Computed values

Rh2 Sn1 V1 in I4/mmm by DFT (r2SCAN) -> R at λ = 450 nm 52 %, R at λ = 550 nm 47 %, R at λ = 633 nm 50 %, R at λ = 650 nm 51 %
Ag1 Au4 Pt1 in Cmmm by DFT (r2SCAN) -> electronic density of states at the Fermi level N(EF) 0.26 per eV per atom
Ba2Zr2O5 in P4/mmm by DFT (r2SCAN) -> formation energy -3.2 eV per atom
Br6 In3 Na1 Tl2 in C2/m by r2SCAN+rVV10 -> theoretical smallest valence-to-conduction band separation at the same k-point 2.03 eV, theoretical band-gap energy (incl. SOC) 1.92 eV